First-principles data

ωB97M-V//ωB97X-D3(BJ) gives the gas-phase dissociative ionization e⁻ + Hf(NMe2)(OMe) → Hf(NMe2) + OCH3⁺ (rearranged) + 2 e⁻ (remark: not checked against measurements) a thermochemical threshold energy at 0 K of 12.26 eV.
rev-vdW-DF2 gives CN/δ-Ni2Si(100) (Ni-terminated, axes b < a < c) a net Bader charge on the adsorbate of -0.62 e, a work function change on adsorption (one adsorbate per 1.05 nm²) of 0.49 eV and a highest harmonic wavenumber of the adsorbate of 1903 cm-1.
rev-vdW-DF2 on r²SCAN+rVV10 geometries gives one HF molecule in densified SiO2 glass (lowest-energy site in one cell, centered 2.53 Å from the nearest atom of the pristine glass, shortest contact H–O 1.63 Å) (remark: not checked against measurements; the glass is a bond-switching model) a solution energy (from the free gas, negative if bound) of -0.32 eV.
ωB97M-V/SMD//B3LYP-D4 predicts that the aqueous-phase F⁻ attack that cleaves the Si–N bond of the SiN_x model cluster Si(NH2)2F-NHSiH3 (3 additional explicit water molecules, 1 M etchant, associative mechanism) (remark: this method missed its lab check) has a Gibbs energy of the reactant complex relative to the separated reactants (25 °C) of 25.1 kJ/mol, a Gibbs energy of the first transition state relative to the separated reactants (Si-O forms and H transfer, 25 °C) of 71.7 kJ/mol, a Gibbs energy of the first intermediate relative to the separated reactants (adduct, 25 °C) of 53.1 kJ/mol, a Gibbs energy of the second transition state relative to the separated reactants (2 H transfers, 25 °C) of 65.2 kJ/mol, a Gibbs energy of the second intermediate relative to the separated reactants (adduct, 25 °C) of -2.4 kJ/mol and a Gibbs energy of the third transition state relative to the separated reactants (Si-F forms, 25 °C) of 63.0 kJ/mol.
r²SCAN+rVV10 gives AlMe2Cl adsorbed on bare monoclinic ZrO2(-111) (coverage 0.75 per nm², intact) a deformation energy of the surface of 0.75 eV, a deformation energy of the adsorbate of 0.89 eV, an interaction energy of the deformed adsorbate and surface of -4.48 eV and a nonlocal dispersion term of the adsorption energy of -0.41 eV.
transition-state theory with Eckart tunneling on ωB97M-V//ωB97X-D3(BJ) gives the gas-phase reaction between MoOCl3 and BH3 yielding the addition product MoH(BH2O)Cl3 (remark: not checked against measurements; part of the path wasn't followed, so the barrier may be higher; overstated, as the saddle lies below the reactants; may be far slower at low pressure) a log10 of the rate constant in cm³ molecule⁻¹ s⁻¹ (100 °C, high-pressure limit) of -11.6, a log10 of the rate constant in cm³ molecule⁻¹ s⁻¹ (200 °C, high-pressure limit) of -12.0, a log10 of the rate constant in cm³ molecule⁻¹ s⁻¹ (300 °C, high-pressure limit) of -12.3 and a log10 of the rate constant in cm³ molecule⁻¹ s⁻¹ (400 °C, high-pressure limit) of -12.5.
r²SCAN+rVV10 gives a Ga dangling bond (backed by three N) near the interface of SiO2 on the polar faces of GaN (0.7 Å into the GaN from interface 1, the Ga face, (0001), of GaN against SiO2, total charge 0, reaction: Ga-H + HF → Ga-F + H2) (remark: one path at one site in one model; the H2 is bound to the site; an end point may not be fully relaxed; the path dips below its end; not checked against measurements) a reaction energy (final less initial state) of -0.65 eV.
RPBE + defect scattering theory predicts that Zn on a lattice site in Mo (Im-3m, cubic) has a residual resistivity in the dilute limit of 5.25 μΩ cm per at.%.
r2SCAN gives a Si dangling bond (three O back bonds) near the SiO2/Si(001) interface (model 2) (2.6 Å into the amorphous SiO2 from interface 1, total charge 0, reaction: Si-H + H′2 → Si-H′ + HH′) (remark: one path at one site in one model; only H's modes are counted; the same calculation in HSE06 missed its lab check) a zero-point correction to the forward barrier (with hydrogen) of 0.066 eV, a zero-point correction to the forward barrier (with deuterium) of 0.047 eV, a zero-point correction to the reverse barrier (with hydrogen) of 0.042 eV, a zero-point correction to the reverse barrier (with deuterium) of 0.029 eV, a zero-point correction to the reaction energy (with hydrogen) of 0.025 eV and a zero-point correction to the reaction energy (with deuterium) of 0.017 eV.
r²SCAN+rVV10 gives a t-HfO2 (100) slab in vacuum (P42/nmc, 8 cation layers) (top and bottom surfaces each with 1 × (3 O removed, 2 N put in their place) per 37 Å² in-plane cell, indices in the 3.6 × 3.6 × 5.2 Å basis) (remark: not checked against measurements; it may have no barrier to the lower form; only metastable) a change from the bulk in the spacing between cation layers 1 and 2 (counted from the surface, mean of both faces) of -8.6 %, a change from the bulk in the spacing between cation layers 2 and 3 (counted from the surface, mean of both faces) of -5.0 %, a change from the bulk in the spacing between cation layers 3 and 4 (counted from the surface, mean of both faces) of 6.9 % and a change from the bulk in the spacing between cation layers 4 and 5 (counted from the surface, mean of both faces) of -5.7 %.
HSE06 on r²SCAN geometries gives an O atom (bonded to 3 In and 1 Ga at 1.93 to 2.39 Å) in amorphous In-Ga oxide (In:Ga = 1:1) (defect-free, quenched sample 2) (remark: such values missed their lab check; a learned potential made the glass) a quadrupole coupling C_Q of ¹⁷O of -1.41 MHz.
harmonic transition-state theory on RPBE//rev-vdW-DF2 gives the reaction Ti(CH3CH(CH3)OH)(CH3CH(CH3)O)2(NH2)* → Ti(CH3CH(CH3)O)2(NH2)* + CH3CH(CH3)OH* on N/Ti-terminated TiN(100) a log10 of the forward rate constant in s⁻¹ (200 °C) of 9.8, a log10 of the forward rate constant in s⁻¹ (300 °C) of 10.5, a log10 of the forward rate constant in s⁻¹ (400 °C) of 10.9 and a log10 of the backward rate constant in s⁻¹ (300 °C, per site at unit coverages) of 8.2.